First-principles data

| compound | symmetry | system | functional | result | lab value |
|---|---|---|---|---|---|
| YSeH | No. 187 | +0.8% strain applied along the [11-20] axis | GW (G0W0@PBE) | theoretical smallest direct gap 2.929 eV | - |
| TaMo | P4/nmm | 2 + 2 superlattice | r2SCAN meta-GGA | volume 16.7 Å³/atom | - |
| Al3Pt2 | No. 164 | - | DFT (PBEsol) | resistivity from phonons at 300 K (in the basal plane) 5.266 μΩ cm; resistivity from phonons at 300 K (along c) 9.350 μΩ cm; electron-phonon coupling constant λ 0.168; electrons' mean free path at 300 K 29.45 nm | - |
| rocksalt PbSe | No. 225 | -3% strain applied along the [001] axis | DFT (PBEsol) | density 8.579 g/cm³; mean distance to the nearest neighbour 2.960 Å; shortest distance from Pb to its first shell of neighbours 2.960 Å; longest distance from Pb to its first shell of neighbours 3.059 Å; mean transverse strain 0.227 % | unstrained PbSe (rock salt, Fm-3m): density = 8.26 g/cm³ |